Calculated properties

[PBE0-D3(BJ)//ωB97X-D3(BJ)] the gas-phase dissociative electron attachment e⁻ + MoOCl(NEt2) → MoOCl⁻ + NEt2 (remark: not checked against measurements; a ground state's spin is unsure): thermodynamic threshold energy at 0 K = 2.01 eV
[PBE0-D3(BJ)//ωB97X-D3(BJ)] dissociative electron capture by IrO2(OH) in the gas phase giving IrO2 + OH⁻ (remark: not checked against measurements): thermodynamic threshold energy at 0 K = 1.96 eV
[PBE0-D3(BJ)//ωB97X-D3(BJ)] gas-phase ion-pair formation e⁻ + Rh(acac)(C4H6) → Rh(acac)⁻ + 1,3-C4H6⁺ + e⁻, acac: acetylacetonato, ligand: butadiene (remark: not checked against measurements; a ground state's spin is unsure): thermodynamic threshold energy at 0 K = 11.16 eV
[PBE0-D3(BJ)//ωB97X-D3(BJ)] gas-phase dissociative ionization e⁻ + RuMe(CO) → RuMe + CO⁺ + 2 e⁻ (remark: not checked against measurements): thermodynamic threshold energy at 0 K = 16.15 eV